HSE06 gives the (100) face of Cs₂KFeF₆ double perovskite (terminated by a half layer of Cs, with F beneath, from the bulk band edges) a VBM depth below vacuum of 6.73 eV.
PBE0 predicts that the V_Hf–V_O pair in HfO₂ (space group No. 29) (remark: the host may rearrange around v_Hf–v_O(0)) has an E(0/2-) - E_VBM of 1.87 eV.
r2SCAN with HSE06 band edges predicts that Ag_Ga in α-AgGaO₂ has a number of unpaired electrons per defect of charge +2 of 0.00, a number of unpaired electrons per defect of charge +1 of 1, a number of unpaired electrons per defect of charge 0 of 2 and a number of unpaired electrons per defect of charge -1 of 1.
r2SCAN+rVV10 gives a small electron polaron in BaLaAuTeSe₂ (space group No. 63) (remark: no self-trapped carrier was found) a self-trapping energy of 0.00 eV.
r2SCAN+rVV10 with HSE06 band edges gives P_S in CsCuS₄ (space group No. 19) (Wyckoff site 4a, x = 0.15, y = 0.36, z = 0.85) a ZPL for capture of a valence-band hole (initial charge state -1) of 1.53 eV, a relaxation energy for hole capture in charge state -1 of 0.31 eV, a mean phonon energy ħω for hole capture at q = -1 of 28 meV, a Huang–Rhys factor S (lower bound, hole capture, q = -1) of 11.2, a classical hole capture barrier (q = -1) of 1.20 eV and a vertical emission energy for radiative hole capture by the -1 state of 1.22 eV.
r2SCAN+rVV10 gives neutral V_Cs in CsSnS₃ (space group No. 2) (Cs-rich regime) a formation enthalpy of 4.41 eV.
r2SCAN+rVV10 with HSE06 band edges gives N_O in CuAsO₄ (space group No. 12) (4i position, fractional coordinates 0.44, 0, 0.14) (remark: further charges may be stable) a number of unpaired electrons per defect of charge +2 of 1 and a number of unpaired electrons per defect of charge +1 of 0.00.
r2SCAN with HSE06 band edges gives Si_Sb in AgGeSbO₅ (space group No. 15) (optimal growth conditions for forming the defect) (remark: further charges may be stable) an E_form (E_F at midgap) of 2.32 eV.
r²SCAN predicts that the (100) surface of celestine (SrSO4) (space group Pnma) (ending in O over Sr, from the bulk band edges) has a VBM depth below vacuum of 6.26 eV.
r2SCAN+rVV10 with HSE06 band edges predicts that Nd on Mo's site in MoTe2 (space group P-6m2) (site 1a at 0 0 0) (remark: further charges may be stable; 4f levels left out) has an E(+/0) - E_VBM of 0.16 eV, an E_CBM - E(+/0) of 1.12 eV, an E(0/-) - E_VBM of 0.46 eV and an E_CBM - E(0/-) of 0.82 eV.
r²SCAN predicts that neutral V_Al in LaRu₂Al₂B (space group No. 123) (Al-rich regime) has a formation energy without structural relaxation of 3.14 eV and a ΔM_tot of 0.0 μB.
HSE06 predicts that Nᵢ in molybdenite (MoS₂) (space group No. 194) has an E(0/-) - E_VBM of 0.75 eV and an E_CBM - E(0/-) of 0.70 eV.
RPA+ on HSE06's orbitals gives diffusion of As-site S via As vacancies in zinc blende BAs (neutral) (remark: In r2SCAN the search met a form with two or more host atoms on other elements' sites, 4.0 eV under the path's top; The program warned of excitonic_instability at the lowest form or on the highest hop, so an electronic state may not be the lowest; At the highest saddle the closed shell isn't the lowest electronic state; HSE06's own value at that k-point differs by 0.63 eV from that with the cell's usual sampling, so the defect's levels disperse or its state differs; The program warned of gap_may_close; this method missed its lab check) a migration energy E_m for 3D transport of 6.08 eV.
r2SCAN+rVV10 predicts that orthorhombic PdS₂ has a nearest-neighbour S–S distance of 2.09 Å and a closest Pd–S contact distance of 2.33 Å.
r2SCAN with HSE06 band edges gives Sb_F in SrMgSbF (space group No. 129) a zero-phonon transition energy for electron capture by the q = +1 defect of 0.98 eV, a Franck–Condon shift for electron capture at charge +1 of 0.55 eV, an average phonon energy ⟨ħω⟩ for electron trapping at a defect of charge +1 of 14 meV, a classical electron capture barrier for charge state +1 of 0.08 eV, an emission peak energy for radiative electron capture in charge state +1 of 0.42 eV and a photoluminescence linewidth at 300 K for recombination of a conduction-band electron with the defect in charge state +1 of 0.40 eV.
r²SCAN predicts that the (110) face of LaGaTiO₅ (space group No. 15) (O-terminated, with LaGaO beneath) has a surface energy γ of 1.08 J m⁻².